With GGA-PBEsol, we obtain for a sheet of VReTe4 an electron affinity of 4.05 eV.
Calculations on a sheet of BiTeI with PW91 (remark: doubtful) yield an electron affinity of 4.21 eV.
With DFT-LDA, we obtain for a sheet of Sb4S3SeTe2 (-2.4% uniaxial strain in its plane, at right angles to a shortest lattice vector) (remark: doubtful) an electron affinity of 4.72 eV.
Calculations on a sheet of ordered Mo0.5W0.5S2 with GGA-PBEsol yield an electron affinity of 4.04 eV.
With revPBE, we obtain for a sheet of PbSO4 an electron affinity of 3.01 eV.
Calculations on a sheet of WSe2 with HSE06@PBE yield an electron affinity of 3.19 eV.
Calculations on a sheet of InS (biaxial in-plane strain ε = -1%) with rSCAN yield an electron affinity of 3.68 eV.
Calculations on a sheet of PtS2 (keeping the PtSe2 lattice) with GGA-PBE yield an electron affinity of 4.83 eV.